Computed values

We ran harmonic transition-state theory on r²SCAN+rVV10//rev-vdW-DF2 on CH3CH(CH3)OH* dissociation to CH3CH(CH2)OH* + H* on F/Ru(0001) with 11.8 F atoms/nm² (1.02 nm² cell) (remark: the same calculation in rev-vdW-DF2 missed its lab check on clean surfaces' barriers; the barrier may be too high, as the path starts above the reactants' lowest state; any barrier to entering the layer is left out; may be too fast, as any rise to the separated fragments isn't counted) and found that its common logarithm of the reaction probability per surface collision from the gas phase at 300 °C, layer blocking not included is -2.5.

We ran RPBE on r²SCAN+rVV10 geometries on a shorted capacitor of polar (Pca21) Hf0.5Zr0.5O2 (001) between Mo(110) electrodes (8 cation planes thick, ordered alloy, bcc Mo strained to fit the film, abrupt single-domain model, polarization counted from cubic fluorite, with 1/2 O removed and 1/2 N added for each outermost cation at its top interface, at the bottom electrode) (remark: the same calculation in r2SCAN+rVV10 missed its lab check; includes any change in the interface's bonding) and found that its change in the interfacial barrier EC − EF on ferroelectric switching (P away from minus toward the electrode) is 0.03 eV.

We ran r2SCAN on interstitial Ge in amorphous Zr2Al2O7 (charge +3, mean over cells' lowest sites) (remark: a learned potential made the glass) and found that its q_Bader(Ge) is 1.85 e and its total spin moment M_tot is 1 μ_B.

We ran r²SCAN ΔSCF on r²SCAN+rVV10 geometries on a surface O atom (bonded to 2 Si, and to Al of the adsorbate; 0.1 Å above the adsorbate-free surface's top heavy atom) beside intact adsorbed AlMe2(OiPr) on siloxane-bridged α-quartz SiO2(0001), bare (coverage 0.70 per nm²) (remark: its lab check passed, but had no case like this) and found that its O 1s binding energy (referenced to the vacuum level of the adsorbate-free surface, calibrated to one measured line) is 539.02 eV, its binding energy offset of the oxygen 1s photoemission peak from the substrate's own peak is 0.71 eV, its initial-state part of BE(O 1s) − BE(substrate O 1s) is 0.85 eV and its core-hole screening contribution to the O 1s BE shift relative to the substrate signal is -0.14 eV.

When a surface Mo atom (bonded to 10 Mo, and to Si of the adsorbate; 0.1 Å above the adsorbate-free surface's top heavy atom) beside intact adsorbed SiH3 on Mo(110) (clean surface) (coverage 0.89 per nm²) is calculated with RPBE ΔSCF on r²SCAN+rVV10 geometries (remark: its lab check passed, but had no case like this; at best metastable, as a reacted form is lower), the Mo 3d5/2 core-level binding energy (CLBE, Fermi-level reference, aligned to one measured peak) is 227.65 eV and the binding energy offset of the molybdenum 3d5/2 photoemission peak from the substrate's own peak is -0.24 eV.

We ran r2SCAN on nitrogen substituting for oxygen in amorphous gallium zinc oxide with Ga:Zn = 1:1 (remark: a learned potential made the glass; not checked against measurements, and a related check on crystals missed; a single hole may be bound too weakly) and found that its standard deviation over sites of the effective correlation energy U is 0.33 eV.

We ran r²SCAN+rVV10 on the ligand transfer O* + BF3 → O-BF2* + F*, which hands F to a top Al atom (originally bonded to 3 O) on pristine α-Al2O3(0001) (1.37 nm² cell) and found that its Bader charge of the reacting O atom in the activated complex is -1.72 e, its Bader charge of the reacting Al atom in the activated complex is 2.59 e, its Bader charge of the reacting B atom in the activated complex is 2.48 e and its Bader charge of the reacting F atom in the activated complex is -0.86 e.

We ran r2SCAN on V_Ga near the interface of pseudomorphic Al0.5Ga0.5N on GaN(0001) (1.0 Å into the Al0.5Ga0.5N from interface 2, the N face, (000-1), of GaN against Al0.5Ga0.5N, at a site bonded to 4 N) (remark: one site in one model; one charge is only metastable; a broken-symmetry spin state; the same calculation in HSE06 missed its lab check) and found that its Fermi level position above the GaN VBM where the stable charge state changes between +1 and 0 is -0.06 eV.